Relaxed structures from a DFT study of the reaction AlH(CH3)2* → AlH(CH3)* + CH3* on Al/Sc-terminated Al3Sc(111) precovered with 2.5 Me-amd per nm²

They can include metastable forms and reference structures, such as a clean host or a free molecule. Learned potentials proposed many of the starting structures, and made any amorphous part.

A slab (Al84C20H45N10Sc28), relaxed in rev-vdW-DF2 with the first 56 atoms held:
187
Lattice="15.3199 0 0 -7.66 13.2674 0 0 0 25" pbc="T T F"
Sc 0 0 6
Al 7.66 0 6
Al 2.736 0.948 6
Al 10.396 0.948 6
Sc 5.471 1.895 6
Al 13.131 1.895 6
Al 0.547 2.843 6
Al 8.207 2.843 6
Al 3.283 3.791 6
Sc 10.943 3.791 6
Al -1.641 4.738 6
Al 6.019 4.738 6
Sc 1.094 5.686 6
Al 8.754 5.686 6
Al -3.83 6.634 6
Al 3.83 6.634 6
Al -1.094 7.581 6
Sc 6.566 7.581 6
Al 1.641 8.529 6
Al 9.301 8.529 6
Sc -3.283 9.477 6
Al 4.377 9.477 6
Al -0.547 10.424 6
Al 7.113 10.424 6
Al -5.471 11.372 6
Sc 2.189 11.372 6
Al -2.736 12.32 6
Al 4.924 12.32 6
Al 6.019 0.316 8.364
Al 13.678 0.316 8.364
Al 1.094 1.264 8.364
Sc 8.754 1.264 8.364
Al 3.83 2.211 8.364
Al 11.49 2.211 8.364
Sc -1.094 3.159 8.364
Al 6.566 3.159 8.364
Al 1.641 4.107 8.364
Al 9.301 4.107 8.364
Sc 4.377 5.054 8.364
Al 12.037 5.054 8.364
Al -0.547 6.002 8.364
Al 7.113 6.002 8.364
Al 2.189 6.95 8.364
Sc 9.848 6.95 8.364
Al -2.736 7.897 8.364
Al 4.924 7.897 8.364
Sc 0 8.845 8.364
Al 7.66 8.845 8.364
Al -4.924 9.793 8.364
Al 2.736 9.793 8.364
Al -2.189 10.74 8.364
Sc 5.471 10.74 8.364
Al 0.547 11.688 8.364
Al 8.207 11.688 8.364
Sc -4.377 12.636 8.364
Al 3.283 12.636 8.364
Sc 12.089 0.657 10.746
Al -0.539 1.627 10.7
Al 7.076 1.571 10.739
Al 9.889 2.53 10.744
Sc -2.201 6.336 10.705
Al 5.459 6.32 10.703
Al 8.25 7.276 10.725
Al -4.434 8.193 10.739
Al -1.635 9.147 10.706
Al 6.022 9.178 10.693
Al -3.839 11.093 10.734
Al 6.537 11.983 10.718
Al -5.989 12.947 10.669
Al 4.399 0.62 10.78
Sc 2.204 2.529 10.76
Al 12.605 3.498 10.776
Al -0.013 4.42 10.758
Sc 7.644 4.403 10.79
Al 2.7 5.392 10.76
Al 10.386 5.381 10.771
Al 0.524 7.265 10.756
Al 1.078 10.068 10.844
Al 3.842 11.073 10.766
Sc -1.079 12.003 10.757
Al 1.636 13.01 10.819
Al 4.901 3.522 10.873
Sc 3.285 8.197 10.892
Sc 8.74 10.156 10.947
Sc -7.635 13.24 12.915
Al 2.705 0.746 13.01
Al 8.305 2.618 13.017
Sc 6.612 7.591 12.964
Sc -3.337 9.451 12.975
Al 10.463 0.973 13.068
Al 0.477 2.812 13.079
Al -1.655 4.708 13.062
Al 8.75 5.753 13.095
Al 4.628 9.55 13.08
Al -0.705 10.364 13.108
Sc 5.436 1.941 13.218
Al 3.248 3.871 13.181
Al 5.973 4.844 13.245
Sc 1.055 5.692 13.24
Al -3.825 6.672 13.188
Al -1.134 7.621 13.151
Sc 2.193 11.387 13.173
Al -2.781 12.287 13.199
Al 5.001 12.3 13.155
Sc 10.95 3.798 13.273
Al 9.336 8.43 13.285
Al 1.544 8.529 13.285
Al -0.089 13.257 13.364
Al 13.21 1.885 13.46
Al 3.858 6.616 13.469
Al 7.166 10.415 13.668
Al -5.452 11.356 13.657
N 1.639 9.869 14.705
N 0.807 12.189 14.738
C 0.422 10.742 14.82
N 3.816 2.961 14.935
N 6.042 3.66 14.943
H 1.761 2.657 15.247
H 7.933 4.506 15.225
N 13.019 1.89 15.414
N 11.423 3.567 15.44
N 1.521 5.807 15.421
N 3.713 6.555 15.437
H 14.268 0.215 15.493
H 10.033 5.131 15.515
H -0.516 5.314 15.498
C 5.011 3.039 15.563
H 5.621 7.407 15.55
N 7.382 10.654 15.635
N -5.683 11.256 15.638
H 9.134 0.653 15.728
H 3.298 9.013 15.657
H 5.304 10.468 15.715
C 2.708 2.467 15.771
C 7.247 3.843 15.766
H -3.743 12.024 15.759
C 2.41 9.605 15.924
H 2.767 1.382 15.961
H 7.779 2.895 15.96
H -0.759 9.356 15.995
C -0.438 10.409 16.035
H -1.341 11.041 16.043
C 1.2 12.88 15.976
C 12.267 2.773 16.093
C 2.628 6.114 16.096
C 13.905 1.01 16.168
C 10.663 4.55 16.209
C 0.332 5.439 16.191
C 4.896 6.904 16.213
C 8.508 10.956 16.294
H 2.762 10.527 16.418
C 6.155 10.49 16.411
C -4.509 11.613 16.433
H 2.079 12.427 16.467
H -0.53 1.539 16.574
H 5.407 6.023 16.644
H 2.673 3.011 16.73
H 7.001 4.329 16.726
H 0.447 4.475 16.726
H 11.31 5.288 16.716
H 1.829 9.021 16.665
H 0.372 12.912 16.711
C 5.194 2.429 16.932
H 0.04 6.22 16.918
H -4.061 10.738 16.938
H 13.388 0.503 17.001
H 9.993 4.084 16.956
H 4.671 7.608 17.035
H 6.14 9.543 16.98
H 0.097 10.569 16.991
H 4.545 1.558 17.066
H 6.228 2.106 17.089
H 5.982 11.323 17.113
H -4.732 12.38 17.196
C 12.421 2.84 17.596
C 2.698 5.986 17.602
H 4.944 3.159 17.724
C 8.512 10.958 17.806
H 13.485 2.878 17.873
H 3.657 5.548 17.913
H 11.922 3.709 18.03
H 1.89 5.367 18.003
H 12 1.936 18.066
H 2.63 6.978 18.078
H 7.716 10.33 18.216
H -5.85 10.592 18.196
H 8.368 11.98 18.199
